Simulation summary

SevenNet-0 (machine-learned potential) predicts that a neutral native Al interstitial in AlSb (54-atom cell, Sb-rich) has an E_f of 1.7 eV.

DFT-r2SCAN gives a neutral In antisite on the Al site in ordered In0.75Al0.25N in Pm, monoclinic (32-atom cell, from the pure elements) an E_f of 2.7 eV.

PBE+D4 predicts that a neutral S interstitial in Zn4Se2STe in Pm (32-atom cell, from the pure elements) (remark: doubtful: it includes the strain energy of another functional's geometry) has an E_f of 1.3 eV.

DFT-PBE predicts that a neutral In antisite on the Ga site in ordered In0.5Ga0.25Al0.25P in Pmm2, orthorhombic (32-atom cell, from the pure elements) has an E_f of 0.3 eV.

DFT-PBEsol gives a neutral C vacancy (next to 3 Hf, 1 Nb and 2 Ta) in ordered HfTa0.5Nb0.5C2 in P2/m, monoclinic (32-atom cell, from the pure elements) an E_f of 1.0 eV.

PBE+D3(BJ) predicts that a neutral P vacancy in B6P in R-3m (28-atom cell, P-rich) (remark: doubtful: it includes the strain energy of another functional's geometry) has an E_f of 6.8 eV.

optB88-vdW gives a neutral S vacancy (site 1 of 2) in ordered GaTe0.25Se0.5S0.25 in P3m1, trigonal (48-atom cell, from the pure elements) (remark: doubtful: it includes the strain energy of another functional's geometry) an E_f of 3.3 eV.

DFT-PBE gives a neutral Cu interstitial in LiYS2 in R-3m (28-atom cell, from the pure elements) (remark: doubtful: it includes the strain energy of another functional's geometry) an E_f of 1.8 eV.

PET-OMat-S (machine-learned potential) predicts that a neutral Si vacancy (next to 4 C) in Sn2Si4C3Ge3 in Pmm2, orthorhombic (24-atom cell, from the pure elements) (remark: doubtful: the cell, or its vacuum, may be too small for this result) has an E_f of 3.5 eV.

MACE-MPA-0 (machine-learned potential) gives a neutral interstitial H atom in ordered In0.5Al0.5N in Cm, monoclinic (under +1% of biaxial strain in the (10-10) plane (on the ordered crystal's own axes), 32-atom cell, from the pure elements) an E_f of 0.7 eV.

DFT-PBEsol gives a neutral C vacancy in Ti2CN in R-3m, rhombohedral (28-atom cell, from the pure elements) an E_f of 0.8 eV.

DFT-PBEsol gives a neutral Se vacancy in SrSe in I4/mmm, tetragonal (under +3% of biaxial strain in the (001) plane, 32-atom cell, Sr-rich) an E_f of 0.4 eV.